With DFT-r2SCAN, we obtain for AgPbPuO₅ in C2/c an energy separation to the next valence band of the same spin of 0.24 eV.
With DFT-r2SCAN, we obtain for Cs₂EuP₂O₇ in C2/c an effective mass of electrons at an angle of 14° to the normal of the ab plane of 0.43 m_0, a me* (14° from [100]) of 0.50 m_0 and an electron effective mass along the b axis of 0.54 m_0.
With DFT-r2SCAN, we obtain for RhIrIn₂ in Fm3̄m an imaginary dielectric function ε2 (interband only) at 0.5 eV of 29, an imaginary dielectric function ε2 (interband only) at 0.75 eV of 25, an imaginary dielectric function ε2 (interband only) at 1 eV of 22, an imaginary dielectric function ε2 (interband only) at 1.25 eV of 19, an imaginary dielectric function ε2 (interband only) at 1.5 eV of 17 and an imaginary dielectric function ε2 (interband only) at 2 eV of 16.
With DFT-r2SCAN, we obtain for Nb₂V₃As₂ in C2/m a site-resolved magnetic moment (Nb) of -0.04 Bohr magnetons.
Calculations on ScNbCo2Sb2 in Pmn21 with DFT-r2SCAN yield a magnitude of e²qQ/h at the Nb site of 8.79 MHz and a Nb NQR frequency ν_NQR (highest line) of 1.44 MHz.
Calculations on C₂H₂BF₃IN in P2₁/c with r2SCAN + SOC yield a valence-band spin splitting of 0.00 meV, a valence-band spin-splitting constant of 0.00 eV Å, a conduction band spin-splitting energy of 0.00 meV and a spin-splitting coefficient α for conduction electrons of 0.00 eV Å.
Calculations on Ca₂NiGe₃ in Fmmm with DFT-r2SCAN yield an optical dielectric constant (real part, 633 nm) of 5.5 and an imaginary part of the dielectric constant at a wavelength of 633 nm of 13.
Calculations on MnFe(PO₄)₂ in Pmn2₁ with DFT-HSE06 yield a calculated smallest direct band-gap energy Eg,dir of 3.05 eV.
With DFT-r2SCAN, we obtain for Ca₅Si₇ in P6̄2m an imaginary dielectric function ε2 (interband only) at 0.5 eV of 23, an imaginary dielectric function ε2 (interband only) at 0.75 eV of 25, an imaginary dielectric function ε2 (interband only) at 1 eV of 16, an imaginary dielectric function ε2 (interband only) at 1.25 eV of 10, an imaginary dielectric function ε2 (interband only) at 1.5 eV of 9.3 and an imaginary dielectric function ε2 (interband only) at 2 eV of 9.5.
Calculations on Sc3Mn2IrGe3 in Amm2 with DFT-r2SCAN yield a normalized volume derivative of the magnetic moment, (V/M)(dM/dV) of 0.75 and a bulk modulus (K) of 110 GPa.
With DFT-r2SCAN, we obtain for MgRhOsO₆ in P4₂nm an Os–O nearest-neighbor distance of 1.89 Å, a Rh–O nearest-neighbor distance of 1.97 Å and a Mg–O nearest-neighbor distance of 2.03 Å.
Calculations on SrRuIrSn₂ in P4/nmm with DFT-r2SCAN yield a plasma frequency ωp of 3.77 eV, a √⟨v_F²⟩ of 4.38 ×10⁵ m/s, a ρ0 × λ of 16.7 ×10⁻¹⁶ Ω m², a lowest plasma frequency ωp of 2.40 eV, a maximum plasma frequency of 4.29 eV and a ρλ along the most favorable axis of 13.1 ×10⁻¹⁶ Ω m².
Calculations on Zr₃Co₂CuAl₃ in P6̄2m with DFT-r2SCAN yield a ⟨q_Bader⟩(Zr) of 1.41 e, a ⟨q_Bader⟩(Co) of -1.77 e, a ⟨q_Bader⟩(Cu) of -2.57 e and a ⟨q_Bader⟩(Al) of 0.63 e.
With r2SCAN+rVV10 shifted to the HSE06 gap, we obtain for RbKAsH in Cm a calculated blueshift of the absorption onset from the bandgap of 0.20 eV, an energy at which direct absorption first reaches 10 per micrometre of 2.80 eV, a direct absorption coefficient at 589 nm of 2.9 per μm and a maximum theoretical PV efficiency for a 0.5-micrometer-thick absorber (direct absorption only) of 19.9 %.
With r2SCAN+U, we obtain for MgMnTaO6 in P42nm an E_f of -2.45 eV/atom.
Calculations on Hf₄ZrIn in C2/m with DFT-r2SCAN yield a hafnium 5d occupation number per atom of 3.0, a mean energy of the filled hafnium 5d states measured from the Fermi level of -1.50 eV, a zirconium 4d occupation number per atom of 3.1, a mean energy of the filled zirconium 4d states measured from the Fermi level of -1.50 eV, an indium 5s occupation number per atom of 1.1 and a mean energy of the filled indium 5s states measured from the Fermi level of -6.42 eV.
With DFT-r2SCAN, we obtain for HfTiSnC in P3̄m1 a volume-normalised absorption cross-section of a small spherical particle in water over 400–700 nm of 13 μm²/μm³ and a volume-normalised absorption cross-section of a small spherical particle in water over 700–1350 nm of 6.6 μm²/μm³.
Calculations on Cr₂NiPt₅ in Pbam with DFT-r2SCAN yield a ⟨q_Bader⟩(Cr) of 1.16 e, a ⟨q_Bader⟩(Ni) of 0.35 e and a ⟨q_Bader⟩(Pt) of -0.53 e.
With DFT-r2SCAN, we obtain for SrAgZn₂Sn in Imm2 a partial DOS of Sr 4d states at EF per eV and Sr atom of 0.56, a partial DOS of Ag 4d states at EF per eV and Ag atom of 0.048, a partial DOS of Zn 3d states at EF per eV and Zn atom of 0.007, a partial DOS of Sn 5s states at EF per eV and Sn atom of 0.036 and a partial DOS of Sn 5p states at EF per eV and Sn atom of 0.47.
With DFT-r2SCAN, we obtain for Nb₂Ni₂Al in Cmmm an EFG tensor eigenvalue Vzz for Nb of 1.91 ×10²¹ V/m², a ηQ(Nb) of 0.15, a magnitude of e²qQ/h at the Nb site of 14.8 MHz, a Nb NQR frequency ν_NQR (highest line) of 2.46 MHz, an EFG tensor eigenvalue Vzz for Ni of 2.43 ×10²¹ V/m² and a ηQ(Ni) of 0.50.
Calculations on C₁₆H₁₂MnN₈ in C2/c with r2SCAN+rVV10 yield a Bader volume averaged over Mn sites of 10.0 Å³, a Bader volume averaged over C sites of 9.9 Å³, a Bader volume averaged over N sites of 17.8 Å³ and a Bader volume averaged over H sites of 6.4 Å³.
Calculations on Pu₃SnH in Pm3̄m with DFT-r2SCAN yield a Bader volume averaged over Pu sites of 24.4 Å³, a Bader volume averaged over Sn sites of 34.2 Å³ and a Bader volume averaged over H sites of 6.0 Å³.
Calculations on RbNaGa₂H₈ in R3̄ with DFT-r2SCAN yield a mh (∥ ab) of 2.5 m_0 and a hole mass parallel to the c-axis of 3.1 m_0.
With DFT-r2SCAN, we obtain for Y₂IrSn₂ in C2/m a L* of 73, an a* (CIELAB colour) of 0.00, a CIE b* of 1 and a C* of 1.